Within DFT-LDA, the (010) surface of HfTiSiGe [Pm] (16.5 Å film) is found to have a mean density of states in a window of roughly ±0.2 eV centred on EF of 0.457 states/eV per atom.

Within r2SCAN+SOC, the (100) surface plane of MnP-type IrSi (13.9 Å film) is found to have a mean density of states in a window of roughly ±0.2 eV centred on EF of 0.564 states/eV per atom.

Within WC, the (010) surface of TiNbSiGe [Cm] (5.4 Å film) is found to have a mean density of states in a window of roughly ±0.2 eV centred on EF of 0.577 states/eV per atom.

Within DFT (PBE), the (112̄0) surface plane of TaPbSe₂ [P6̄m2, hexagonal] (8.5 Å film) (remark: doubtful) is found to have a mean density of states in a window of roughly ±0.2 eV centred on EF of 0.446 states/eV per atom.

Ru₃Ga₄ [C2/m, monoclinic] was studied in DFT (PBEsol), where its mean density of states in a window of roughly ±0.2 eV centred on EF equals 0.748 states/eV per atom.

The (110) surface plane of Cu₂HgZn [Pmmm, orthorhombic] (6.4 Å film) was studied in DFT (PBEsol), where its mean density of states in a window of roughly ±0.2 eV centred on EF equals 0.270 states/eV per atom.

Within r2SCAN meta-GGA, the (100) surface plane of Ti₂PtNiSi₂ [Pmn2₁, orthorhombic] (7.4 Å film) is found to have a mean density of states in a window of roughly ±0.2 eV centred on EF of 0.729 states/eV per atom.

Within DFT (PBEsol), a (0001)-oriented slab of Fe (about 10 Å thick) (remark: doubtful) is found to have a mean density of states in a window of roughly ±0.2 eV centred on EF of 1.676 states/eV per atom.